Calculated properties

Formula, Symmetry, Theory, Result
ZrAuZn2, Cmcm, DFT-r2SCAN, crystal density 10.28 g/cm3; energy above the convex hull of competing phases 3 meV/atom; cohesive energy 3.42 eV/atom; electronic density of states at the Fermi level N(E_F) 0.42 per eV per atom
double perovskite Mn₂CrSbO₆, -, r2SCAN+U, crystal density 5.92 g/cm3; energy above the convex hull of competing phases 31 meV/atom